DFT results

OFR2 run on Zn5S2Se2Te (space group P-1) finished: electronic density of states near the Fermi level (within about 0.2 eV) = 0.105 states/eV per atom
WC run on Rh7Co (space group Fm-3m) (remark: not the ground state) finished: electronic density of states near the Fermi level (within about 0.2 eV) = 1.371 states/eV per atom, DOS spin polarization near EF = 5.51 %, max. atomic spin moment ms = 1.848 Bohr magnetons
SOGGA run on Sb6TeSe3 (space group Pm), ε_biax = +1.2% in the (100) plane finished: electronic density of states near the Fermi level (within about 0.2 eV) = 0.423 states/eV per atom, E_strained − E_unstrained = 1.301 meV/atom, mean in-plane stress (negative in compression) = 0.888 GPa
LDA run on VCu3 (space group Pm-3m) finished: electronic density of states near the Fermi level (within about 0.2 eV) = 0.791 states/eV per atom, mean magnitude of the group velocity on the Fermi surface = 2.987 10⁵ m/s, DOS spin polarization near EF = -15.35 %, C11 = 208.6 GPa, C12 = 152.2 GPa, C44 = 80.71 GPa